Calculated properties

LAK predicts that Rh2IrVY2 in #12 (remark: doubtful: it includes the strain energy of another functional's geometry) has an energy of mixing ΔE_mix (reference states: Y2VIr3 and Y2VRh3, both in space group R-3m) of -7.775 meV/atom.
PBEsol gives the (0001) face of Ni2IrSc4 in #166 (14.4 Å film) a γ_surf of 1.07 J m-2.
HSE06 gives VZn2O4 in #12 a magnetic moment of 0.14 μB/atom.
PBEsol predicts that RuTiBa2O6 in #225 has a spin polarization near the Fermi level of -36.39 %, a G_VRH of 105.5 GPa, an E_Hill of 266.0 GPa, a C11 of 326.4 GPa, a C12 of 114.3 GPa and a C44 of 105.2 GPa.
PET-OMat-S (machine-learned potential) gives the (11-20) face of niobium gallium carbide (Nb2GaC) in #166 (4.7 Å film) a γ_surf of 2.26 J m-2.
EAM (force field) predicts that CuAg in #65 has a G_VRH of 34.84 GPa, an E_Hill of 95.74 GPa, a VRH Poisson's ratio of 0.374, a polycrystalline longitudinal elastic wave velocity v_l of 4.199 km/s, a polycrystalline shear wave velocity of 1.885 km/s and a Debye temperature from elastic constants of 259.5 K.
optPBE-vdW predicts that a neutral Sr vacancy in Sr2RuGa3 in P63/mmc (36-atom cell) has a density of states within about 0.4 eV of the Fermi energy of 0.598 states/eV per atom.
PBEsol predicts that a (100) film of AuAg4In (about 13 Å thick (on the ordered crystal's own axes), with Pd for the outermost Ag) (remark: doubtful) has a density of states within about 0.2 eV of the Fermi energy of 0.311 states/eV per atom.
vdW-DF-cx gives CdZnO2 in Pna21 a theoretical minimum direct band gap of 0.179 eV.
LDA predicts that GaRhVTi in #216 has a magnetic moment of 0.73 μB/atom.
MACE-MPA-0 (machine-learned potential) gives a neutral Cu vacancy (site 2 of 2) in MgCu6Al in P-6m2 (24-atom cell, from the pure elements) an E_f of 0.84 eV.
MS-PBEl gives NiTaSi in #166 a density of states within about 0.2 eV of the Fermi energy of 0.525 states/eV per atom.